DFT results

AuSn [P4/mmm], (110) surface, 14.6 Å film by r²SCAN -> mean nearest-neighbour (NN) spacing 2.965 Å, separation of the film's two opposite outermost atomic planes 12.53 Å, minimum atomic pair distance r_min 2.938 Å
TiGeO4 [I4_1/a] by r²SCAN -> cell volume per atom 9.5 A^3/atom
Ta2Pt2Se5Te3 [P3m1], bromine substitutional on selenium (site 5 of 5), 1/20 substitution by r2SCAN+D3(BJ) -> length of lattice vector a 3.686 Å, c-axis lattice parameter 24.60 Å, average distance from the dopant site to its 3 nearest neighbors 2.735 Å, per-atom volume change ΔV/V_0 0.528 %
Co2AlSi (110) surface [Fm-3m], 7.9 Å thick film by r²SCAN (remark: doubtful) -> electron work function 4.76 eV